Calculated properties

With HSE06, we obtain for a neutral Sb vacancy defect in orthorhombic In3AlAs3Sb (Pmm2) (supercell size: 32 atoms, reference: pure elements) (remark: doubtful: it includes the strain energy of another functional's geometry) an energy of formation of 3.36 eV. Calculations on a neutral Au vacancy defect (next to 7 Au, 3 In and 2 Pd) in monoclinic PdAu4In (C2/m) (supercell size: 36 atoms, reference: pure elements) with PBEsol yield an energy of formation of 0.60 eV. With r²SCAN+D3(BJ)-ATM, we obtain for a neutral Zn vacancy defect (site 3 of 3) in tetragonal Ba2Pt3PdZn4 (P-4m2) (supercell size: 30 atoms, reference: pure elements) an energy of formation of 1.24 eV. With N12, we obtain for a neutral vanadium antisite on the Cu site in orthorhombic VAu6Cu (Pmmm) (supercell size: 32 atoms, reference: pure elements) (remark: doubtful: it includes the strain energy of another functional's geometry) an energy of formation of 0.98 eV. With LDA, we obtain for a neutral Ti antisite on the Rh site in cubic TiRhCu4 (F-43m) (supercell size: 24 atoms, reference: pure elements) (remark: doubtful: it includes the strain energy of another functional's geometry) an energy of formation of 0.58 eV. Calculations on a neutral Pd vacancy defect (site 2 of 4) in tetragonal Y2ZrPd9 (P4/mmm) (supercell size: 24 atoms, reference: pure elements) with r²SCAN+SOC (remark: doubtful: it includes the strain energy of another functional's geometry) yield an energy of formation of 1.58 eV. With PBEsol, we obtain for a neutral Sc vacancy in Sc2MoO6 (P42/mnm) (36-atom cell, from the pure elements) an energy of formation of 13.02 eV. Calculations on a neutral Y vacancy (4-fold site) in Y3Al2 (P4/mbm) (30-atom cell, Al-rich) with PET-OMAD-S (machine-learned potential) (remark: doubtful: it relaxed to a cell whose proportions differ from the given one's by over 8%) yield an energy of formation of 1.14 eV. With SevenNet-l3i5 (machine-learned potential), we obtain for a neutral In-on-Ga antisite (site 2 of 3) in InGa5P6 (P2) (24-atom cell, from the pure elements) an energy of formation of 0.46 eV. With HSE06, we obtain for a neutral N vacancy defect in hexagonal TaNbCN (P6_3mc) (supercell size: 32 atoms, reference: pure elements) (remark: doubtful: it includes the strain energy of another functional's geometry) an energy of formation of 2.37 eV. With r2SCAN, we obtain for a neutral Si vacancy defect (site 1 of 3) in tetragonal Sr2Pt3PdSi4 (P-4m2) (supercell size: 30 atoms, reference: pure elements) an energy of formation of 1.36 eV. Calculations on a neutral Tl vacancy defect in orthorhombic Tl2Au4S3 (Pmmn) (supercell size: 36 atoms, reference: pure elements) with PBEsol yield an energy of formation of 1.42 eV. Calculations on a neutral Hf vacancy defect (site 1 of 2) in rhombohedral Hf2Nb2TiC5 (R3m) (supercell size: 40 atoms, reference: pure elements) with MACE-MPA-0 (machine-learned potential) yield an energy of formation of 6.81 eV. With SevenNet-l3i5 (machine-learned potential), we obtain for a neutral H vacancy defect in cubic Li4HF3 (Pm-3m) (supercell size: 32 atoms, reference: pure elements) an energy of formation of 0.57 eV. Calculations on a neutral La vacancy in LaInO3 (P21/m) (30-atom cell, from the pure elements) with r2SCAN yield an energy of formation of 14.26 eV. Calculations on a neutral Ga vacancy defect (site 1 of 2) in orthorhombic Ga3AlSb4 (C222_1) (supercell size: 32 atoms, reference: pure elements) with SevenNet-0 (machine-learned potential) yield an energy of formation of 1.17 eV. With r²SCAN+rVV10+SOC, we obtain for a neutral Ag vacancy defect (site 1 of 2) in hexagonal Pt13Ag3 (P-6m2) (48-atom host supercell, Pt-rich regime) (remark: doubtful: it includes the strain energy of another functional's geometry) an energy of formation of 1.48 eV. With HSE06, we obtain for a neutral W vacancy defect (site 2 of 2) in hP16-tungsten triboride (48-atom host supercell, B-rich regime) (remark: doubtful: it includes the strain energy of another functional's geometry) an energy of formation of 4.33 eV. Calculations on a neutral Ru vacancy defect in orthorhombic Mo5RuPtAl (Pmm2) (supercell size: 32 atoms, reference: pure elements) with PBEsol yield an energy of formation of 2.71 eV. With r²SCAN+SOC, we obtain for a neutral Pb vacancy defect (site 2 of 3) in triclinic MgPb6S7 (P-1) (supercell size: 28 atoms, reference: pure elements) (remark: doubtful: it includes the strain energy of another functional's geometry) an energy of formation of 2.31 eV. With r2SCAN, we obtain for a neutral P vacancy defect in monoclinic Cd2Sn2PSb3 (C2) (supercell size: 32 atoms, reference: pure elements) (remark: doubtful: it includes the strain energy of another functional's geometry) an energy of formation of 1.50 eV. With SevenNet-l3i5 (machine-learned potential), we obtain for a neutral Au vacancy defect in rhombohedral Mg4RhAu2Ag (R-3m) (supercell size: 32 atoms, reference: pure elements) an energy of formation of 1.45 eV. With r2SCAN, we obtain for a neutral Ti vacancy in SrTiO3 (R-3c) (40-atom cell, from the pure elements) an energy of formation of 16.24 eV. With PBEsol, we obtain for a neutral Ba vacancy defect (5-fold site) in hexagonal Ba5InAl5 (P-6m2) (supercell size: 33 atoms, reference: pure elements) an energy of formation of 2.06 eV. Calculations on a neutral Ru antisite on the Si site (site 3 of 3) in monoclinic Ru3PtPd2Si3 (Pm) (supercell size: 36 atoms, reference: pure elements) with HSE06 (remark: doubtful: it includes the strain energy of another functional's geometry) yield an energy of formation of 3.41 eV. With r²SCAN+SOC, we obtain for a neutral Nb vacancy defect in tetragonal Nb2VW (P4/mmm) (supercell size: 32 atoms, reference: pure elements) (remark: not the ground state; doubtful: it includes the strain energy of another functional's geometry) an energy of formation of 4.05 eV. With HSE06, we obtain for a neutral Sn vacancy defect (site 3 of 8) in triclinic Sn8Ge2S9Se (P1) (supercell size: 40 atoms, reference: pure elements) (remark: doubtful: it includes the strain energy of another functional's geometry) an energy of formation of -0.09 eV. Calculations on a neutral Co vacancy defect (site 1 of 2) in orthorhombic RuCo3Si8 (Fmmm) (supercell size: 24 atoms, reference: pure elements) with HSE06 (remark: doubtful: it includes the strain energy of another functional's geometry) yield an energy of formation of 1.60 eV. Calculations on a neutral Co vacancy defect (site 2 of 3) in monoclinic Co5Ag3 (P2/m) (32-atom host supercell, Ag-rich regime) with PBEsol yield an energy of formation of 2.12 eV. With r²SCAN+D3(BJ), we obtain for a neutral Zn antisite on the Mg site (12-fold site) in monoclinic SrMg8Zn4 (C2/m) (supercell size: 26 atoms, reference: pure elements) an energy of formation of -0.09 eV. Calculations on a neutral native Si interstitial in rhombohedral zinc silicon nitride (ZnSiN2) (R3m) (supercell size: 28 atoms, reference: pure elements) with PBEsol+D3(BJ) (remark: doubtful: it includes the strain energy of another functional's geometry) yield an energy of formation of 3.04 eV. Calculations on a neutral S-on-Sb antisite (site 2 of 2) in a sheet of Sb2S3 (30-atom cell, S-rich) with SOGGA (remark: doubtful: it includes the strain energy of another functional's geometry) yield an energy of formation of 1.52 eV.